First-principles data

- orthorhombic Al2NP (Pmn21, no. 31), 6 GPa: r²SCAN min. optical phonon freq. at Γ (imag. as negative) 97.72 cm-1